First-principles data

YMgAl(10-10) surface (space group P-62m), terminated by YMgAl over Mg and, on the other side, terminated by Mg over Al | r2SCAN | surface energy averaged over both terminations 1.33 J/m² | mean direction-averaged surface stress (tensile positive) 0.5 N/m
spinel NiCo2S4(1 0 0) surface, terminated by Ni over 2 S and, on the other side, terminated by 2 S over 2 Co | r2SCAN | surface energy averaged over both terminations 0.87 J/m² | mean direction-averaged surface stress (tensile positive) -1.0 N/m
Sc8Ru2Ga (space group Imm2), (011) surface, ending in half a plane of Sc over ScRu and, on the other side, ending in half a plane of Sc over Ga | r2SCAN | surface energy averaged over both terminations 1.45 J/m² | mean direction-averaged surface stress (tensile positive) 1.5 N/m
TaNb4C5(0 1 1) surface (space group Immm), terminated by a half-occupied layer of Nb over C, Nb, C, Nb, C and Nb and, on the other side, terminated by a half-occupied layer of Nb over C and Ta | r2SCAN | surface energy averaged over both terminations 2.29 J/m² | mean direction-averaged surface stress (tensile positive) 1.3 N/m
Cs2LiVO4 (space group Cmc21), (041) surface, ending in Cs over CsO, O and V and, on the other side, ending in Cs over O, CsLi, 2 O, Li and V | r2SCAN | surface energy averaged over both terminations 0.29 J/m² | offset of occupied surface levels above the VB edge 0.32 eV | mean direction-averaged surface stress (tensile positive) 0.3 N/m
Ti7TaN8 (space group Fm-3m), (110) surface, ending in Ti3TaN4 over Ti4N4 and, on the other side, ending in Ti4N4 over Ti3TaN4 | r2SCAN | surface energy averaged over both terminations 2.91 J/m² | mean direction-averaged surface stress (tensile positive) 1.2 N/m
AgNTe2(0 0 1) surface (space group Cmmm), terminated by N over Te and, on the other side, terminated by Te over Ag | r2SCAN+rVV10 | surface energy averaged over both terminations 0.065 J/m² | energy per unit area to cleave the crystal 8.2 meV/Å² | mean direction-averaged surface stress (tensile positive) 0.1 N/m
In2SeS2(1 0 1) surface (space group I41md), terminated by a half-occupied layer of In over Se and, on the other side, terminated by a half-occupied layer of In over 3 S | r2SCAN+rVV10 | surface energy averaged over both terminations 0.59 J/m² | mean direction-averaged surface stress (tensile positive) 0.2 N/m
Ir3S8(10-11) surface (space group R-3), terminated by S over S and 2 Ir and, on the other side, terminated by 2 S over Ir | r2SCAN | surface energy averaged over both terminations 0.94 J/m² | mean direction-averaged surface stress (tensile positive) 2.1 N/m
CuV6O15(0 1 1) surface (space group P-1), terminated by 2 O over Cu | r2SCAN | surface energy averaged over both terminations 0.30 J/m² | mean direction-averaged surface stress (tensile positive) 1.2 N/m
Fe2P-type Pt2Ge(11-21) surface, terminated by 2 Ge over 2 Pt and, on the other side, terminated by Ge over Pt | r2SCAN | surface energy averaged over both terminations 1.22 J/m² | mean direction-averaged surface stress (tensile positive) 3.2 N/m
SrMgSi2(0 0 1) surface (space group Pnma), terminated by a half-occupied layer of Mg over Si and, on the other side, terminated by a half-occupied layer of Mg over Mg and Si | r2SCAN | surface energy averaged over both terminations 0.86 J/m² | mean direction-averaged surface stress (tensile positive) 1.2 N/m
Sr3CaRhO6(02-21) surface (space group R-3c), terminated by O over SrCaO (out of SrCaO2) and O and, on the other side, terminated by O (out of SrCaO2) over O and Sr | r2SCAN | surface energy averaged over both terminations 1.32 J/m² | mean direction-averaged surface stress (tensile positive) 0.4 N/m
V3Au2 (space group I4/mmm), (101) surface, ending in half a plane of Au over V | r2SCAN | surface energy averaged over both terminations 1.87 J/m² | mean direction-averaged surface stress (tensile positive) 1.5 N/m
Cu2CdSnTeSe3 (space group Cm), (20-1) surface, ending in CdSe2 over Sn and, on the other side, ending in Cu2TeSe over Sn | r2SCAN+rVV10 | surface energy averaged over both terminations 0.53 J/m² | mean direction-averaged surface stress (tensile positive) 0.7 N/m
La2PdPt (space group Amm2), (011) surface, ending in Pt over La and, on the other side, ending in Pd over La | r2SCAN | surface energy averaged over both terminations 1.06 J/m² | mean direction-averaged surface stress (tensile positive) 0.6 N/m
Hf3Al3C5(0001) surface (space group P63/mmc), terminated by Al over C and, on the other side, terminated by AlC over Al | r2SCAN | surface energy averaged over both terminations 1.78 J/m² | mean direction-averaged surface stress (tensile positive) 3.0 N/m
La2MnPt3Si4(0 0 1) surface (space group P-4m2), terminated by La over Pt, 2 Si, Pt, La and Si and, on the other side, terminated by Si over MnPt, Si and La | r2SCAN | surface energy averaged over both terminations 1.64 J/m² | mean direction-averaged surface stress (tensile positive) -0.1 N/m
hexagonal CrSi2(10-10) surface, terminated by a half-occupied layer of Si over Cr and, on the other side, terminated by a half-occupied layer of Si over Si | r2SCAN | surface energy averaged over both terminations 2.45 J/m² | mean direction-averaged surface stress (tensile positive) 2.9 N/m
La2CuSbS6(0 0 1) surface (space group P21/c), terminated by La2S2 over 2 S and, on the other side, terminated by 2 S over CuSb | r2SCAN | surface energy averaged over both terminations 0.55 J/m² | mean direction-averaged surface stress (tensile positive) 0.0 N/m
Ni4GeSi3(1 0 0) surface (space group P21/m), terminated by 2 Si over 4 Ni and, on the other side, terminated by GeSi over 4 Ni | r2SCAN | surface energy averaged over both terminations 2.23 J/m² | mean direction-averaged surface stress (tensile positive) 2.1 N/m
TiNb3N4(1 1 1) surface (space group Pm-3m), terminated by TiNb3 over 4 N and, on the other side, terminated by 4 N over TiNb3 | r2SCAN | surface energy averaged over both terminations 2.52 J/m² | mean direction-averaged surface stress (tensile positive) 0.6 N/m
Y4MgZn3(0 1 1) surface (space group Pmmm), terminated by Mg (out of YMg) over YZn and, on the other side, terminated by Y (out of YMg) over YZn | r2SCAN | surface energy averaged over both terminations 1.22 J/m² | mean direction-averaged surface stress (tensile positive) 0.7 N/m
Co2MnAl (space group Fm-3m), (111) surface, ending in Co over Al and, on the other side, ending in Mn over Co | r2SCAN | surface energy averaged over both terminations 2.65 J/m² | mean direction-averaged surface stress (tensile positive) -1.0 N/m
Ca3AuAl3Si2(10-11) surface (space group P-62m), terminated by Al over Ca and, on the other side, terminated by Ca over Al | r2SCAN | surface energy averaged over both terminations 1.20 J/m² | mean direction-averaged surface stress (tensile positive) 0.8 N/m
SrHfSb2(10-11) surface (space group R-3m), terminated by Sr over Sb and, on the other side, terminated by Sb over Hf | r2SCAN+rVV10 | surface energy averaged over both terminations 1.05 J/m² | mean direction-averaged surface stress (tensile positive) 0.3 N/m
C15 NdPt2(3 3 1) surface, terminated by Pt over Nd and, on the other side, terminated by Nd over 3 Pt | r2SCAN | surface energy averaged over both terminations 1.51 J/m² | mean direction-averaged surface stress (tensile positive) 1.7 N/m
Y3Ga5(0 1 0) surface (space group Pnma), terminated by YGa3 over Ga and, on the other side, terminated by Ga over Y | r2SCAN | surface energy averaged over both terminations 1.29 J/m² | mean direction-averaged surface stress (tensile positive) 1.9 N/m
η-carbide-type Ti4Cu2O(1 1 1) surface, terminated by 3 Ti over TiO3 and, on the other side, terminated by 3 Cu over 3 Ti | r2SCAN | surface energy averaged over both terminations 2.09 J/m² | mean direction-averaged surface stress (tensile positive) 2.3 N/m
Sr3RuO6(10-11) surface (space group R-3), terminated by SrO over O and, on the other side, terminated by O over Sr | r2SCAN | surface energy averaged over both terminations 0.84 J/m² | mean direction-averaged surface stress (tensile positive) -0.1 N/m
φ-Mn3Al10(10-11) surface, terminated by Al (out of 3 Al) over 2 Al and, on the other side, terminated by 2 Al (out of 3 Al) over Mn2Al, 3 Al and 2 Al | r2SCAN | surface energy averaged over both terminations 1.53 J/m² | mean direction-averaged surface stress (tensile positive) 1.1 N/m
SrMnNiP2 (space group I-4m2), (101) surface, ending in P over Ni and, on the other side, ending in P over Mn | r2SCAN | surface energy averaged over both terminations 1.01 J/m² | mean direction-averaged surface stress (tensile positive) 0.2 N/m